Calculations on HfNi₂B₂ (I4/mmm) with PBEsol yield an electronic density of states near the Fermi level (within about 0.2 eV) of 0.536 states/eV per atom, a shear modulus (VRH average) of 158.5 GPa, a Young's modulus (Voigt–Reuss–Hill average) of 394.6 GPa, an elastic constant C11 of 403.8 GPa, an elastic constant C12 of 190.6 GPa and an elastic constant C13 of 166.2 GPa.

With OFR2, we obtain for the (001) surface of Mg2Au2Ag3 (C2/m) (12.9 Å film) an electronic density of states near the Fermi level (within about 0.2 eV) of 0.363 states/eV per atom.

Calculations on a MgYPt₄Al₂(112̄0) slab (R3̄m) (slab thickness = 6.4 Å) with PBEsol yield an electronic density of states near the Fermi level (within about 0.2 eV) of 0.550 states/eV per atom.

With optB88-vdW, we obtain for a thin film exposing the (101̄0) face of Zr₃CoNi₂Al₃ (ca. 12 Å thick, in the ordered crystal's own setting, outermost Ni sites occupied by Pd) an electronic density of states near the Fermi level (within about 0.2 eV) of 0.784 states/eV per atom.

Calculations on La₄PdAg₃ (P4/mmm) with AM05 yield an electronic density of states near the Fermi level (within about 0.2 eV) of 1.154 states/eV per atom.

Calculations on Ba₅Sr₄ (I4/mmm) with PBEsol yield an electronic density of states near the Fermi level (within about 0.2 eV) of 1.177 states/eV per atom, a shear modulus (VRH average) of 6.08 GPa, a Young's modulus (Voigt–Reuss–Hill average) of 15.32 GPa, an elastic constant C11 of 13.28 GPa, an elastic constant C12 of 9.56 GPa and an elastic constant C13 of 9.24 GPa.

With r2SCAN+SOC, we obtain for a Mg₂PdAu₆(010) slab (C2/m) (slab thickness = 5.9 Å) an electronic density of states near the Fermi level (within about 0.2 eV) of 0.378 states/eV per atom.

With HSE06, we obtain for the (100) surface of Ag2Sn (I4/mmm) (3.6 Å film) (remark: doubtful) an electronic density of states near the Fermi level (within about 0.2 eV) of 0.527 states/eV per atom.

With r2SCAN, we obtain for a FeIr₅(010) slab (Cm) (slab thickness = 6.8 Å) an electronic density of states near the Fermi level (within about 0.2 eV) of 1.141 states/eV per atom, a spin polarization near EF of -2.34 % and a maximum site-projected spin moment of 3.317 Bohr magnetons.

Calculations on a Fe₃Ni(0001) slab (R3̄m) (slab thickness = 4.0 Å) with LDA yield an electronic density of states near the Fermi level (within about 0.2 eV) of 1.079 states/eV per atom, a spin polarization near EF of -67.67 % and a maximum site-projected spin moment of 3.021 Bohr magnetons.

Calculations on a SrPtZn(100) slab (P4/nmm) (slab thickness = 8.7 Å) with r2SCAN+SOC (remark: doubtful) yield an electronic density of states near the Fermi level (within about 0.2 eV) of 0.368 states/eV per atom.

Calculations on a LaZn₂GaGe(010) slab (Imm2) (slab thickness = 6.4 Å) with PBEsol (remark: doubtful) yield an electronic density of states near the Fermi level (within about 0.2 eV) of 0.593 states/eV per atom.

With BEEF-vdW, we obtain for Cu₇GaSi₂ (I4/mmm) an electronic density of states near the Fermi level (within about 0.2 eV) of 0.288 states/eV per atom.

With LDA, we obtain for a Sc₃Cu₃SiGe₂(101̄0) slab (P6̄2m) (slab thickness = 16.7 Å) an electronic density of states near the Fermi level (within about 0.2 eV) of 0.293 states/eV per atom.

Calculations on a Heusler YAg₂In(110) slab (slab thickness = 9.7 Å) with r2SCAN yield an electronic density of states near the Fermi level (within about 0.2 eV) of 0.556 states/eV per atom.

Calculations on a CaZn₂GaSi(100) slab (I4̄m2) (slab thickness = 8.0 Å) with LDA (remark: doubtful) yield an electronic density of states near the Fermi level (within about 0.2 eV) of 0.314 states/eV per atom.

Calculations on the (11-20) surface of Ru3Rh3Co2 (R-3m) (5.3 Å film) with PBEsol yield an electronic density of states near the Fermi level (within about 0.2 eV) of 1.555 states/eV per atom, a spin polarization near EF of -8.89 % and a maximum site-projected spin moment of 1.765 Bohr magnetons.

With LDA, we obtain for a SnTe₃(110) slab (P4/mmm) (slab thickness = 9.4 Å) an electronic density of states near the Fermi level (within about 0.2 eV) of 0.404 states/eV per atom.

With HSE06, we obtain for a MgZrRuRh(110) slab (F4̄3m) (slab thickness = 8.9 Å) an electronic density of states near the Fermi level (within about 0.2 eV) of 0.460 states/eV per atom.

Calculations on TiV₂Cr (P4/mmm) with LDA yield an electronic density of states near the Fermi level (within about 0.2 eV) of 1.592 states/eV per atom and a Fermi velocity averaged over the Fermi surface of 2.820 10⁵ m/s.

Calculations on a MoGaO₄(110) slab (I4₁md) (slab thickness = 9.2 Å) with MS-PBEl yield an electronic density of states near the Fermi level (within about 0.2 eV) of 0.090 states/eV per atom, a spin polarization near EF of 99.02 % and a maximum site-projected spin moment of 1.325 Bohr magnetons.

Calculations on Pt₂NiZn (I4/mmm) with PBEsol yield an electronic density of states near the Fermi level (within about 0.2 eV) of 1.036 states/eV per atom, a Fermi velocity averaged over the Fermi surface of 2.646 10⁵ m/s, a spin polarization near EF of -58.65 %, a shear modulus (VRH average) of 80.18 GPa, a Young's modulus (Voigt–Reuss–Hill average) of 215.0 GPa and an elastic constant C11 of 310.3 GPa.

With MGGAC, we obtain for a NbNi₄(001) slab (Imma) (slab thickness = 12.2 Å) an electronic density of states near the Fermi level (within about 0.2 eV) of 0.748 states/eV per atom.

Calculations on NiAgCu₂ (R3m) with HISS yield an electronic density of states near the Fermi level (within about 0.2 eV) of 0.229 states/eV per atom and a spin polarization near EF of -10.75 %.